{"formula": "monoclinic Hf1 Rb3 Te6 U2", "sg": "C2/m, No. 12", "xc": "r2SCAN+rVV10", "ΔE_f [eV atom⁻¹]": -1.16}
{"formula": "tetragonal Ag1 Ga2 Ni2", "sg": "P4/mbm, No. 127", "xc": "r2SCAN", "ΔE_f [eV atom⁻¹]": -0.23}
{"formula": "Ba5AgZn4", "sg": "P4/mmm", "xc": "r2SCAN", "ΔE_f [eV atom⁻¹]": -0.17}
{"formula": "tetragonal La2 Ni4 Si3 Zn1", "sg": "P-4m2, No. 115", "xc": "r2SCAN", "ΔE_f [eV atom⁻¹]": -0.68}
{"formula": "HfNiIrGa", "sg": "I-4m2", "xc": "r2SCAN", "ΔE_f [eV atom⁻¹]": -0.69}
{"formula": "tetragonal Ba11 O24 Os4", "sg": "I41/a, No. 88", "xc": "r2SCAN", "ΔE_f [eV atom⁻¹]": -2.36}
{"formula": "trigonal Li2 Mg1 O8 P2 Ra1", "sg": "P-3, No. 147", "xc": "r2SCAN", "ΔE_f [eV atom⁻¹]": -2.83}
{"formula": "Be4B", "sg": "P4/nmm", "xc": "r2SCAN", "ΔE_f [eV atom⁻¹]": -0.02, "measured": "formation enthalpy -18.8 kcal/mol, or -0.163 eV/atom (298 K)"}
{"formula": "monoclinic Ag1 Br6 Cs1 Tl1", "sg": "C2, No. 5", "xc": "r2SCAN+rVV10", "ΔE_f [eV atom⁻¹]": -0.79}
{"formula": "AuGa", "sg": "Cmcm", "xc": "r2SCAN", "ΔE_f [eV atom⁻¹]": -0.18}
{"formula": "tetragonal Mn1 Ru1 Ta1 Zr1", "sg": "P4mm, No. 99", "xc": "r2SCAN", "ΔE_f [eV atom⁻¹]": -0.33}
{"formula": "orthorhombic Be1 H3 O5 P1", "sg": "Pna21, No. 33", "xc": "r2SCAN", "ΔE_f [eV atom⁻¹]": -1.92}